Simulation summary

Formula, Space group, Case, Method, Remark, Result, experiment
W3Fe, R-3m, -, PET-OMat-S (machine-learned potential), -, incompressibility 241 GPa, -
MgNiCuSn, F-43m, -, r2SCAN, without LO-TO splitting, maximum zone-center phonon frequency (no LO-TO splitting) 267 cm^-1, -
Ta2PtPd, Cmmm, +0.5% equibiaxial strain in (001), HSEsol, -, theoretical E_g 0.00 eV, -
AgTi4SnC2, P-6m2, -, PET-OMat-S (machine-learned potential), without LO-TO splitting, maximum zone-center phonon frequency (no LO-TO splitting) 620 cm^-1, -
MgHfAu4Zn2, P4/mmm, -, optB88-vdW, -, N(E) within ~0.2 eV of E_F 0.373 states/eV per atom, -
Y2AsTe, R3m, lattice fixed to that of Sc2AsTe, HSE06, -, N(E) within ~0.2 eV of E_F 0.396 states/eV per atom; avg. Fermi velocity v_F 4.915 10⁵ m/s, -
HfPt2O6, P-31m, -, TASK, -, theoretical smallest valence-to-conduction band gap at the same k-point 2.308 eV, -
scheelite-type PbWO4, I41/a, initial symmetry I41/a, DSH, -, theoretical E_g 5.25 eV, band gap = 3.9 eV (scheelite)